First-principles data

1. SiMe3(NEt2) adsorbed on TiN(111), with a full layer of O in the places of the next N, and H on one O in three, coverage 1.08 per nm², intact: vdW-DF2 (remark: not checked against measurements; an idealized termination) ΔE_ads (negative means binding) -0.97 eV
2. one Au adatom on free-standing monolayer 1H-MoS2 with a pore made by emptying the three S columns around one ring: HSE06+rVV10 on r2SCAN+rVV10 geometries (remark: the same calculation in r2SCAN+rVV10 missed its lab check) −ΔE_ads at the most stable site, relative to the free atom 3.97 eV, saddle-point energy for permeation relative to the free atom -2.82 eV, energy relative to an adatom on the pristine sheet at its deepest site -3.17 eV, energy difference between the penetration transition state and an adatom on the pristine sheet, positive if the transition state is higher -2.02 eV
3. cubic Y2O3 (Ia-3), N on O's site next to a vacancy of O, in its lowest form at each charge: DD-r2SCAN (remark: its two charges lie on unlike sites or axes; not checked against measurements) acceptor level (0/-1) above E_v 5.34 eV, pressure derivative of the (0/-1) level position above the valence-band maximum 10 meV/GPa, pressure derivative of the (0/-1) level depth below the conduction-band minimum 19 meV/GPa
4. substitutional W on Co sites at the Σ11 (113)[1-10] symmetric tilt grain boundary of fluorite-type CoSi2, preferred segregation site, areal solute density 1/0.94 nm⁻²: r²SCAN minimum W-Si distance from the solute 2.48 Å, minimum W-Co distance from the solute 2.77 Å, W solute charge from Bader analysis 0.10 e, μ_Hirshfeld(W solute) 0.00 Bohr magnetons, V_Voronoi of the W solute 13.8 Å3